First-principles data

Calculations on C12H12Br2Cl2CuN2 (P-1) (+3% biaxial strain in the (001) plane) with HSE06+D3 yield a longest center-to-vertex distance in the H coordination polyhedron of 1.093 Å.